When the band of the O-H stretch of hydrogen-bonded OH bonded to two Al (the higher in wavenumber of 2 such; one mode per cell) at the reacting site after the step O-H* + Hf(OMe)4 → O-Hf(OMe)3* + MeOH on α-Al<sub>2</sub>O<sub>3</sub>(0001) (hydroxylated, bridging OH: 15.3 nm⁻²) (lateral cell size 1.4 nm²) is calculated with rev-vdW-DF2 (remark: the product may have lower forms), the mean bond distance of the stretching bonds is 0.990 Å.
When SiF<sub>3</sub>(ads) on Si-precovered Mo(110) with an Si areal density of 14.3 × 10^14 cm⁻² (simulation cell of 1.12 nm² in the surface plane) is calculated with RPBE//rev-vdW-DF2 (remark: the same calculation in rev-vdW-DF2 missed its lab check on clean surfaces), the reaction energy to form it from the gases HF, SiH<sub>4</sub> and H<sub>2</sub> is -3.46 eV and the shift in adsorption energy vs. the clean surface (positive if weaker) is 0.60 eV.
We ran PBEsol on tetragonal (P42/nmc) ZrO2 with Y on 6.25% of the cation sites and F on 3.12% of the anion sites (stress-free, one quasi-random Zr30Y2O62F2 cell) (remark: not checked against measurements) and found that its shortest lattice parameter of the pseudocubic cell is 5.089 Å, its second-longest pseudocubic lattice parameter is 5.092 Å and its longest edge of the pseudocubic cell is 5.194 Å.
When hexagonal wurtzite Al<sub>0.83</sub>Sc<sub>0.17</sub>N with compensating cation and N vacancies at sublattice site fractions of 4.17% and 4.17% respectively (zero external stress, single Al<sub>38</sub>Sc<sub>8</sub>N<sub>46</sub> SQS cell, concerted ferroelectric switching via layered hexagonal geometry) is calculated with r2SCAN+rVV10 (remark: not checked against measurements), the polarization switching barrier is 82.4 meV per formula unit and the energy of the switched state referenced to the as-built state, dopants staying on the same sites is 1.6 meV per formula unit.
When an isolated Cu adatom on H-terminated Ge(100)-(2×1) (one H per dimer atom) is calculated with transition-state theory on rev-vdW-DF2 with r2SCAN+rVV10's prefactor (remark: the same calculation in r2SCAN+rVV10 missed its lab check on barriers; the adatom is metastable, as it's lower once it enters or rearranges the surface), the hop frequency per pathway in the second easiest direction at 25 °C is 3.7e+06 s⁻¹, the hop frequency per pathway in the second easiest direction at 100 °C is 5.1e+07 s⁻¹, the hop frequency per pathway in the second easiest direction at 250 °C is 1e+09 s⁻¹ and the hop frequency per pathway in the second easiest direction at 400 °C is 5.4e+09 s⁻¹.
We ran ωB97M-V/C-PCM//B3LYP-D4 on the aqueous cleavage of the Si-Si bond of Si(OH)3-SiH3 (a cluster model of silicon) by HF (4 further explicit waters, etchant at 1 mol/L, associative path) (remark: this method missed its lab check) and found that its free energy of the pre-reaction complex with respect to the isolated reactants at 25 °C is 19.0 kJ/mol, its first transition-state free energy referenced to the reactants at infinite separation (silicon–fluorine bond formation, 25 °C) is 65.3 kJ/mol, its G(first intermediate, adduct) − G(separated reactants) at 25 °C is 40.0 kJ/mol, its G<sub>rel</sub> of the second TS (Si–Si bond rupture, 25 °C, zero at the isolated reactants) is 73.4 kJ/mol, its relative Gibbs energy ΔG of INT2 (bond cleaved, incoming group bound to the central atom, 25 °C, separated reactants as zero) is 66.1 kJ/mol and its G(TS3, H transfer) − G(isolated reactants) at 25 °C is 70.2 kJ/mol.
We ran LAK on r2SCAN geometries on an O atom (bonded to 1 In, 1 Ga and 2 Zn; 3.48 Å from the defect) at interstitial H (charge +1; as a hydroxyl; nearest metals Zn at 2.3 Å, In at 2.5 Å, Zn at 2.8 Å, In at 2.9 Å and Zn at 3.1 Å) in amorphous InGaZnO<sub>4</sub> quenched at 270 K/ps (remark: such values missed their lab check; a learned potential made the glass) and found that its nuclear quadrupole coupling constant C_Q of ¹⁷O is -1.95 MHz.
We ran r2SCAN-D4/SMD//B3LYP-D4 on H<sub>3</sub>PO<sub>4</sub> attack on cyclic SiF<sub>2</sub>O(SiH<sub>2</sub>O)<sub>2</sub> (a molecular model of strained SiO<sub>2</sub>) in aqueous solution with cleavage of the Si–O bond at SiF<sub>2</sub>-O (3 extra explicit H2O, [etchant] = 1 M, associative pathway) (remark: this method missed its lab check) and found that its Gibbs free energy barrier at 25 °C (largest rise from the reactants or any preceding minimum) is 42.3 kJ/mol and its log₁₀(k<sub>TST</sub>/s⁻¹) per bond (25 °C, [etchant] = 1 M) is 5.4.
When the CH<sub>3</sub>CH<sub>2</sub>CH<sub>2</sub>C adsorbate on the N/Ti-terminated TiN(100) facet is calculated with rev-vdW-DF2, the closest C(ads)–N(surf) contact is 1.41 Å, the closest C(ads)–Ti(surf) contact is 2.16 Å and the length of the longest C-C bond within the adsorbed species is 1.54 Å.
We ran PBE0-D3(BJ)//ωB97X-D3(BJ) on the reaction CHFI<sub>2</sub>(g) → CHFI(g) + I(g) (remark: not checked against measurements) and found that its 0 K bond dissociation energy is 2.04 eV.
When Ga substituting for Si in beta-Si<sub>3</sub>N<sub>4</sub> is calculated with HSE06 (remark: not checked against measurements), the zero-phonon line (ZPL) for electron capture at q = 0 is 5.12 eV, the Franck-Condon shift d<sub>FC</sub> for capture of an electron by a center of charge 0 is 0.89 eV, the average phonon energy ⟨ħω⟩ for electron trapping at a defect of charge 0 is 85 meV, the lower bound on the Huang–Rhys factor S for electron capture in charge state 0 is 10.4, the classical barrier for nonradiative electron capture in the 0 charge state is 5.02 eV and the free-to-bound emission peak (radiative electron capture, initial q = 0) is 4.23 eV.
We ran r2SCAN+rVV10 on the band of the symmetric Si-Cl stretch of Cl bonded to Si (one mode per cell) at the reacting site after the step SiH2Cl2(g) → SiHCl2* + H* (at the two atoms of one dimer (bare Si and bare Ge)) on adsorbate-free Si(001)-(2x1) (lateral cell size 2.4 nm²) (remark: the product may have lower forms) and found that its mean bond distance of the stretching bonds is 2.050 Å, its Cartesian interatomic force constant along the bond is 14.9 eV/Å² and its share of the assigned vibration in the band is 73 %.
We ran HSE06 on r2SCAN geometries on an O atom (bonded to 1 In, 1 Ga and 1 Zn; 3.38 Å from the defect) at an O vacancy (charge +2; the missing O was bonded to 2 In, 1 Ga and 1 Zn; nearest metals Ga at 2.1 Å, In at 2.3 Å, Zn at 2.5 Å, In at 2.7 Å and Ga at 3.6 Å) in amorphous mixed oxide of indium, gallium and zinc in the atomic proportions 1:3:2 (remark: such values missed their lab check; a learned potential made the glass; includes a lasting rearrangement of the glass) and found that its nuclear quadrupole coupling constant C_Q of ¹⁷O is 5.67 MHz.
When the reaction Al* + 3 F* + 3 H(Me2amd)(g) → Al(Me2amd)3(g) + 3 HF(g) (Me2amd = N,N'-dimethylacetamidinate) at the added Al atom (originally bonded to 5 F) on α-AlF<sub>3</sub>(01-12) + 1 AlF<sub>3</sub> (lateral cell area of 1.92 nm²) is calculated with r2SCAN+rVV10 (remark: this method missed its lab check on which materials etch), the overall reaction energy, normalized per atom removed is 4.45 eV.
We ran r2SCAN+rVV10 with PBEsol's Born charges and ε∞ on perovskite SrTiO3 ((111) film clamped to the lattice of SrMoO3, space group Cc, pseudocubic axes a ≤ b ≤ c, single domain at 0 K and fixed strain) (remark: this method missed its lab check; functionals give different space groups; seems to include a switch that may be irreversible; the cell is polar, so this may be a frozen ferroelectric's response; r2SCAN+rVV10 missed a lab check of how strain shifts anatase's soft mode; omits the quantum motion that keeps real SrTiO3 non-polar) and found that its polarisation response to a 1 MV/cm field normal to the film, in the more polarisable sense is 38.18 μC/cm² and its volumetric energy storage density (ESD) at 1 MV/cm across the film thickness in the softer bias polarity is 11.51 J/cm³.
When an inhibitor layer of butanethiol (bound by BuSH → C4H9S* + ½ H2) on bare Cu(110) (1.08 nm² cell) is calculated with optB88-vdW//r2SCAN+rVV10 (remark: r2SCAN+rVV10 missed its lab check on layers' densities and losses), the ΔE<sub>rxn</sub> per added molecule, 5.6 → 6.5 nm⁻² is 0.10 eV.
When O at the coincidence interface of Mo(110) with O-terminated α-quartz SiO2(0001) (minimum-energy interstitial site, 1 solute atom/1.19 nm², supercell matching 17:6 surface cells, rotation θ = 4.7°, ε(SiO<sub>2</sub>) = -0.9%, -4.3%) is calculated with r2SCAN (remark: not checked against measurements; an idealized interface, with no sites tried inside the SiO2; the partner has distorted), the E<sub>seg</sub> relative to an interstitial site in bulk Mo (negative if bound) is -3.41 eV.
When aluminum-doped Si<sub>3</sub>Ge (P-4m2) containing 2.5×10²⁰ cm⁻³ of substitutional Al_Si (0.694% of that sublattice) (ordered alloy, periodic array of neutral dopants, site beside 2 Si and 2 Ge, at the undoped r2SCAN lattice, site symmetry mm2, no spin-orbit coupling) is calculated with LAK on r2SCAN geometries (remark: not checked against measurements; another form is close in energy, and other methods may prefer it), the E<sub>VBM</sub> − E<sub>F</sub> is 0.150 eV and the E<sub>CBM</sub> − E<sub>F</sub> is 1.035 eV.
We ran rev-vdW-DF2 on SiBr<sub>2</sub>CH<sub>3</sub>/HfSi(210) (Si termination, lattice parameters b < c < a) (remark: this method missed its lab check) and found that its formation energy (gas-phase reference states: CH<sub>4</sub>, SiH<sub>4</sub>, HBr, H<sub>2</sub>) is -3.39 eV.
We ran PBE0-D3(BJ)//ωB97X-D3(BJ) on the gas-phase dissociative ionization e⁻ + GaH2Ph → GaH2⁺ + Ph + 2 e⁻ (remark: not checked against measurements) and found that its 0 K thermochemical threshold energy is 10.64 eV.
When a C atom (in C5H13AlO; bonded to H, O and 2 C) of reacted AlMe2(OiPr) (inserted into a surface Si-O bond) on dried amorphous SiO<sub>2</sub> substrate with exposed, strained silicon sites and 1.4 × 10¹⁴ free OH groups per cm² (θ = 0.69 nm⁻²) is calculated with r2SCAN+rVV10 (remark: one small patch, and a learned potential made the glass; the surface is metastable, as it has a lower form; other products may be lower), the C–H bond length is 1.09 Å, the C–O bond length is 1.49 Å, the d(C–C) is 1.51 Å and the height relative to the topmost heavy atom of the surface before adsorption is 1.4 Å.
When Se substituting for O in monoclinic HfO<sub>2</sub> in P2<sub>1</sub>/c (oxygen site having 3 hafnium neighbours, mean distance 2.08 Å, excess of spin-up over spin-down worth 0 μB at charge +6 and 1 μB at charge +5, charge +5 relaxed to a metastable form) is calculated with r2SCAN (remark: it has rearranged away from the named sites; one charge is never the lowest (negative U); an unsure charge correction; such values missed their lab check), the structural relaxation energy of the q = +6 state from the atomic positions of the q = +5 state is 1.87 eV, the HR factor, q = +6, starting at the q = +5 geometry is 39, the accepting-mode phonon energy ħΩ for charge state +6, along the +6/+5 configuration coordinate is 45 meV, the structural relaxation energy of the q = +5 state from the atomic positions of the q = +6 state is 1.52 eV, the HR factor, q = +5, starting at the q = +6 geometry is 65 and the accepting-mode phonon energy ħΩ for charge state +5, along the +6/+5 configuration coordinate is 20 meV.
When loss of neutral OH on electron ionization of gas-phase Hf(OH) to leave Hf⁺ and 2 free electrons is calculated with r2SCAN-D4//ωB97X-D3(BJ) (remark: not checked against measurements; an atom's spin-orbit lowering may be too small), the 0 K thermochemical threshold energy is 12.17 eV.
When Mn substituting for Ga in GaN (total spin moment of 3 μB in the +1 charge state and 4 μB in the 0 charge state) is calculated with HSE06 (remark: from an extrapolated curve; such barriers missed their lab check, and real ones can be far lower), the classical electron capture barrier at charge +1 from the configuration coordinate diagram is 0.99 eV and the hole capture barrier E<sub>b</sub> (classical, CCD, initial charge state q = 0) is 0.04 eV.